Simulation summary

| Formula | Space group | System | Theory | Result | measured |
|---|---|---|---|---|---|
| Cl$_{4}$KLa | #123 | lattice fixed to that of KLaBr$_{4}$ | LDA+SOC | elastic constant C33 22.14 GPa; elastic constant C44 5.89 GPa; Poisson's ratio (Hill average) 0.211 | - |
| NbPt | #129 | lattice fixed to that of NbCu | DFT (r2SCAN) | elastic constant C33 551.7 GPa; elastic constant C44 144.0 GPa; Poisson's ratio (Hill average) 0.387 | - |
| AgScSe$_{2}$ | #84 | - | hybrid DFT (HSE06) | elastic constant C33 47.24 GPa; elastic constant C44 0.51 GPa; Poisson's ratio (Hill average) 0.308 | - |
| Ca3PBrCl2 | P4/mmm | - | BEEF-vdW | elastic constant C33 90.39 GPa; elastic constant C44 21.12 GPa; Poisson's ratio (Hill average) 0.219; longitudinal speed of sound in a polycrystal 5.302 km/s; transverse speed of sound in a polycrystal 3.179 km/s; elastic Debye temperature 344.6 K | - |
| Sr2ZrAu3Sb4 | P-4m2 | on the lattice of Sr2ZrPd3Sb4 | DFT-PBEsol | elastic constant C33 142.4 GPa; elastic constant C44 16.52 GPa; Poisson's ratio (Hill average) 0.427 | - |
| ZrTi3Se8 | R-3m | - | r2SCAN+D3(BJ) | elastic constant C33 40.66 GPa; elastic constant C44 4.47 GPa; Poisson's ratio (Hill average) 0.289 | - |
| Al$_{4}$Ca$_{2}$Ga$_{3}$Li | #115 | - | hybrid DFT (HSE06) | elastic constant C33 134.8 GPa; elastic constant C44 42.86 GPa; Poisson's ratio (Hill average) 0.206; longitudinal speed of sound in a polycrystal 5.786 km/s; transverse speed of sound in a polycrystal 3.523 km/s; elastic Debye temperature 425.8 K | - |
| ordered Sn$_{2}$CTe$_{0.5}$Se$_{0.5}$ | #187 | - | DFT-PBEsol | elastic constant C33 120.9 GPa; elastic constant C44 43.90 GPa; Poisson's ratio (Hill average) 0.333; longitudinal speed of sound in a polycrystal 4.104 km/s; transverse speed of sound in a polycrystal 2.054 km/s; elastic Debye temperature 253.5 K | - |
| potassium hydrogen difluoride | #194 | - | Hartree-Fock | elastic constant C33 46.10 GPa; elastic constant C44 3.19 GPa; Poisson's ratio (Hill average) 0.375; longitudinal speed of sound in a polycrystal 3.992 km/s; transverse speed of sound in a polycrystal 1.787 km/s; elastic Debye temperature 229.3 K | - |
| GePtSr$_{2}$ | #160 | - | hybrid DFT (HSE06) | elastic constant C33 23.01 GPa; elastic constant C44 2.67 GPa; Poisson's ratio (Hill average) 0.301 | - |
| CuPdSn$_{4}$ | #123 | lattice fixed to that of PdAgSn$_{4}$ | DFT-PBEsol | elastic constant C33 81.40 GPa; elastic constant C44 11.05 GPa; Poisson's ratio (Hill average) 0.389; longitudinal speed of sound in a polycrystal 3.188 km/s; transverse speed of sound in a polycrystal 1.361 km/s; elastic Debye temperature 159.8 K | - |
| CGa$_{2}$Lu$_{4}$ | #139 | - | DFT-PBEsol | elastic constant C33 125.9 GPa; elastic constant C44 6.73 GPa; Poisson's ratio (Hill average) 0.351 | - |
| silicon arsenide | #160 | - | DFT (LDA) | elastic constant C33 28.48 GPa; elastic constant C44 14.91 GPa; Poisson's ratio (Hill average) 0.212 | - |
| C$_{4}$SiTi$_{2}$W | #156 | - | DFT (r2SCAN) | elastic constant C33 358.6 GPa; elastic constant C44 44.66 GPa; Poisson's ratio (Hill average) 0.343; longitudinal speed of sound in a polycrystal 7.015 km/s; transverse speed of sound in a polycrystal 3.429 km/s; elastic Debye temperature 496.5 K | - |
| CuNb$_{8}$ | #139 | - | DFT-PBEsol | elastic constant C33 257.7 GPa; elastic constant C44 44.21 GPa; Poisson's ratio (Hill average) 0.406; longitudinal speed of sound in a polycrystal 5.130 km/s; transverse speed of sound in a polycrystal 2.037 km/s; elastic Debye temperature 267.5 K | - |
| MgSc$_{2}$Te$_{4}$ | #166 | - | rev-vdW-DF2 | elastic constant C33 50.94 GPa; elastic constant C44 15.72 GPa; Poisson's ratio (Hill average) 0.235; longitudinal speed of sound in a polycrystal 3.461 km/s; transverse speed of sound in a polycrystal 2.038 km/s; elastic Debye temperature 219.6 K | - |
| Pd3Tl2SeS | R3m | - | DFT-PBEsol | elastic constant C33 104.8 GPa; elastic constant C44 17.74 GPa; Poisson's ratio (Hill average) 0.373; longitudinal speed of sound in a polycrystal 3.054 km/s; transverse speed of sound in a polycrystal 1.375 km/s; elastic Debye temperature 170.6 K | - |
| Si$_{5}$Sn | #155 | - | DFT-PBEsol | elastic constant C33 184.3 GPa; elastic constant C44 39.12 GPa; Poisson's ratio (Hill average) 0.239; Vickers hardness (empirical estimate) 7.680 GPa; longitudinal speed of sound in a polycrystal 6.742 km/s; transverse speed of sound in a polycrystal 3.947 km/s | - |
| SrLiSeF | P4/nmm | - | DFT-PBEsol | elastic constant C33 68.60 GPa; elastic constant C44 35.54 GPa; Poisson's ratio (Hill average) 0.240; longitudinal speed of sound in a polycrystal 4.608 km/s; transverse speed of sound in a polycrystal 2.696 km/s; elastic Debye temperature 335.9 K | - |
| Ta4InSnC2 | P-6m2 | - | DFT (r2SCAN) | elastic constant C33 287.3 GPa; elastic constant C44 108.5 GPa; Poisson's ratio (Hill average) 0.285; longitudinal speed of sound in a polycrystal 4.833 km/s; transverse speed of sound in a polycrystal 2.652 km/s; elastic Debye temperature 352.4 K | - |
| BGaP$_{2}$ | #115 | lattice fixed to that of GaBAs$_{2}$ | DFT-PBEsol | elastic constant C33 153.0 GPa; elastic constant C44 74.41 GPa; Poisson's ratio (Hill average) 0.096; longitudinal speed of sound in a polycrystal 6.734 km/s; transverse speed of sound in a polycrystal 4.502 km/s; elastic Debye temperature 560.6 K | - |
| hafnium germanate | #119 | - | hybrid DFT (HSE06) | elastic constant C33 284.1 GPa; elastic constant C44 52.05 GPa; Poisson's ratio (Hill average) 0.350; longitudinal speed of sound in a polycrystal 6.332 km/s; transverse speed of sound in a polycrystal 3.041 km/s; elastic Debye temperature 441.9 K | - |
| La2Ni3MnGe4 | P-4m2 | - | DFT-PBEsol | elastic constant C33 168.4 GPa; elastic constant C44 69.43 GPa; largest spin moment on one atom 2.803 μB; Poisson's ratio (Hill average) 0.300; longitudinal speed of sound in a polycrystal 4.874 km/s; transverse speed of sound in a polycrystal 2.605 km/s | - |
| molybdenum monoboride | #141 | - | DFT-PBEsol | elastic constant C33 589.5 GPa; elastic constant C44 228.8 GPa; Poisson's ratio (Hill average) 0.228; longitudinal speed of sound in a polycrystal 8.437 km/s; transverse speed of sound in a polycrystal 5.008 km/s; elastic Debye temperature 762.4 K | MoB (phase not stated): Debye temperature = 553 K (calorimetric, low-temperature specific heat) |
| Fe3N2 | R-3c | - | DFT-PBEsol | elastic constant C33 379.1 GPa; elastic constant C44 84.78 GPa; Poisson's ratio (Hill average) 0.436; longitudinal speed of sound in a polycrystal 7.060 km/s; transverse speed of sound in a polycrystal 2.377 km/s; elastic Debye temperature 396.6 K | - |
| MgRbSb | #129 | - | hybrid DFT (HSE06) | elastic constant C33 29.51 GPa; elastic constant C44 10.54 GPa; Poisson's ratio (Hill average) 0.231; longitudinal speed of sound in a polycrystal 3.295 km/s; transverse speed of sound in a polycrystal 1.948 km/s; elastic Debye temperature 198.0 K | - |
| ordered Sr$_{0.5}$Ca$_{0.5}$CrO$_{4}$ | #119 | - | DFT-PBEsol | elastic constant C33 181.5 GPa; elastic constant C44 27.73 GPa; Poisson's ratio (Hill average) 0.343; longitudinal speed of sound in a polycrystal 5.429 km/s; transverse speed of sound in a polycrystal 2.653 km/s; elastic Debye temperature 364.8 K | - |
| BaCaAsH | P63mc | - | DFT (r2SCAN) | elastic constant C33 31.31 GPa; elastic constant C44 23.57 GPa; Poisson's ratio (Hill average) 0.285; longitudinal speed of sound in a polycrystal 3.826 km/s; transverse speed of sound in a polycrystal 2.099 km/s; elastic Debye temperature 228.3 K | - |
| Ni$_{4}$Ti$_{3}$ | #139 | - | DFT (r2SCAN) | elastic constant C33 268.7 GPa; elastic constant C44 73.63 GPa; Poisson's ratio (Hill average) 0.373 | - |
| Al$_{3}$Ge$_{2}$In$_{3}$Ni | #189 | - | hybrid DFT (HSE06) | elastic constant C33 129.0 GPa; elastic constant C44 38.01 GPa; Poisson's ratio (Hill average) 0.316; longitudinal speed of sound in a polycrystal 4.339 km/s; transverse speed of sound in a polycrystal 2.250 km/s; elastic Debye temperature 282.2 K | - |
| B$_{6}$LaRu$_{12}$ | #166 | - | DFT-PBEsol | elastic constant C33 407.4 GPa; elastic constant C44 115.8 GPa; Poisson's ratio (Hill average) 0.317; longitudinal speed of sound in a polycrystal 6.439 km/s; transverse speed of sound in a polycrystal 3.335 km/s; elastic Debye temperature 481.5 K | - |
| zirconium disilicide | #181 | - | DFT (r2SCAN) | elastic constant C33 365.2 GPa; elastic constant C44 87.43 GPa; Poisson's ratio (Hill average) 0.193; longitudinal speed of sound in a polycrystal 7.494 km/s; transverse speed of sound in a polycrystal 4.623 km/s; elastic Debye temperature 594.9 K | ZrSi2 (Cmcm): Poisson's ratio = 0.22, Debye temperature = 678 K |